First-principles data

Calculations on AgK2As [Cmcm, no. 63] with r2SCAN+rVV10 yield a theoretical Eg of 1.47 eV. Calculations on orthorhombic SmF3 with GW (G₀W₀@r2SCAN) (remark: 4f levels left out) yield a theoretical Eg of 12.13 eV. Calculations on V3O4F2 [P1, no. 1] with r2SCAN+U yield a theoretical Eg of 0.21 eV. Calculations on CrGaGeO6 [P42nm, no. 102] with HSE06 yield a theoretical Eg of 0.87 eV.